DFT results

crystal; symmetry; case; theory; remark; result; experiment
Si4O7Te; Cm; -; r2SCAN+rVV10; -; "shear elastic modulus 22 GPa; modulus of elasticity in tension 50 GPa"; -
Mg11As4Se5; R-3m; -; HSE; -; calculated band gap E_g 1.70 eV; -
Y3Ge5Br; Pmmn; -; GGA-PBEsol; -; "ρ 6.16 g/cm^3; formation energy with respect to competing phases 39 meV/atom; total DOS at the Fermi energy 0.34 per eV per atom"; -
BiSbS3; Pnma; neutral S vacancy; HSE06+D3; -; vacancy-induced Δμ_tot 0.00 Bohr magnetons; -
CdInAsTe; Pmn21; -; r2SCAN+rVV10; -; incompressibility 50 GPa; -
V2W4O17; C2/m; -; r2SCANh; -; calculated band gap E_g 3.06 eV; -
ZnPt3O6; Cmmm; -; r²SCAN; -; "ρ 11.06 g/cm^3; formation energy with respect to competing phases -33 meV/atom; cohesion energy 4.41 eV atom⁻¹"; -
Fe7Rh6; R-3; interstitial H; r²SCAN; -; "net cell magnetic moment change ΔM for one added H atom -0.81 Bohr magnetons; total moment difference M_tot(host) − M_tot(host + one H atom) 0.81 Bohr magnetons"; -
zinc-blende gallium(III) arsenide; -; -; r2SCAN+rVV10; -; "Wulff shape elongation 1; equilibrium crystal shape (ECS) flatness 1; fractional area of the dominant set of symmetry-equivalent faces on the Wulff polyhedron 94 %; Wulff-shape surface energy Σγ_hkl A_hkl/ΣA_hkl 0.87 J/m^2; E_form (5 nm NP) -0.281 eV atom⁻¹; sphericity of the equilibrium crystal shape 0.92"; surface energy 0.76 J/m² ((110) face, fracture surface energy)
LiMg7Ti8O24; R3; -; r2SCAN+U; -; volume 10.3 A^3/atom; -
UNiSi2(1 1 1) surface; Cmcm; -; r²SCAN; -; work function 3.55 eV; -
Ti5Ta3Al2B8C2; P63/mmc; -; r²SCAN; -; "ρ 7.28 g/cm^3; formation energy with respect to competing phases 40 meV/atom; cohesion energy 6.87 eV atom⁻¹; total DOS at the Fermi energy 0.17 per eV per atom"; -
Y2Bi12GeRuO24; R-3; -; r²SCAN; -; calculated band gap E_g 1.23 eV; -
NbWB; Fmmm; (001) surface; r²SCAN; -; work function 4.99 eV; -
Ca3OBr6(0001) surface; P-3; -; r2SCAN+rVV10; -; "E_vac − E_VBM (semilocal DFT) 7.92 eV; CBM depth below vacuum (semi-local functional) 4.44 eV"; -
LaTi3TaN5; Pmmn; -; r²SCAN; -; total magnetic moment per atom 0.00 Bohr magnetons per atom; -
Pd4Ga3Sn; P21; -; GGA-PBEsol; -; "ρ 10.12 g/cm^3; formation energy with respect to competing phases 32 meV/atom; total DOS at the Fermi energy 0.21 per eV per atom"; -
RbZr2SeS3; Cmcm; -; r2SCAN+rVV10; -; "maximum on-site magnetic moment 0.13 Bohr magnetons; μ_0M 0.03 T; abs((N_↑ − N_↓)/(N_↑ + N_↓)) at E_F 58 %; energetic preference for ferromagnetism over the lowest-lying alternative ordering 12 meV per magnetic atom"; -
RbScO2; R-3m; -; r²SCAN; -; "ρ 4.60 g/cm^3; formation energy with respect to competing phases -24 meV/atom; cohesion energy 5.55 eV atom⁻¹"; -
BaIn2O4; Pnma; -; r²SCAN; -; total magnetic moment per atom 0.00 Bohr magnetons per atom; -
AlTi4Ge2AsO16(0 0 1) surface; Pmma; -; HSE06, as a correction to r2SCAN+rVV10; -; "IP_HSE06 8.51 eV; E_vac − E_CBM (HSE06, most stable face) 5.60 eV"; -
Sr3Ag2As3; C2/c; neutral Sr monovacancy (V(Sr)); r²SCAN; -; vacancy-induced Δμ_tot 0.00 Bohr magnetons; -
NaTi5O4; P-3m1; compare: mixture; RPBE; -; "RPBE equilibrium volume 12.00 A^3/atom; energy of formation E_f at the RPBE level -1.899 eV atom⁻¹"; -
Ca16La7ZnSb8O48; P1; -; r2SCANh; the magnetic order is undecided; "maximum on-site magnetic moment 0.71 Bohr magnetons; μ_0M 0.01 T"; -
GeNbVTe4; P21; -; HSE; -; "calculated E_g^dir 1.20 eV; calculated band gap with SOC 0.51 eV"; -
LuBi3O6; P1; -; r2SCAN+U; -; volume 16.6 A^3/atom; -
BaW4B4; C2/m; -; r²SCAN; -; incompressibility 70 GPa; -
InBN2; I-42d; -; r²SCAN; -; calculated E_g^dir 2.19 eV; -
NbPd2Pt; Pmmn; -; r²SCAN; -; volume 15.4 A^3/atom; -
Ga4AsP3; P-43m; -; HSE06 with spin-orbit coupling; -; "HSE06 direct–fundamental gap difference including SOC 0.00 eV; decrease in the HSE06 bandgap on including SOC 0.06 eV"; -
Ba2PdH4; Pnma; -; r2SCAN+rVV10; -; volume 17.4 A^3/atom; -
Sr7Ag24BeF48; P1; -; HSE; -; calculated band gap E_g 0.38 eV; -